Calculated properties

formula; symmetry; method; width of the hyperbolic range of photon energy [eV]; chroma C*; lightness L*; redness a*; yellowness b*; least plasma energy over polarisations [eV]
Fe2Pd3; Cmcm; r²SCAN; 0.00; 2; 80; 0.00; -2; 5.33